DFT results

Compound	Space group	Method	4p orbital population per Ga atom (occupied states)	DOS-weighted average of E − EF over occupied Ga 4p states [eV]
Fe2Ni2Ga intermetallic	R-3m	DFT-r2SCAN	2.9	-4.21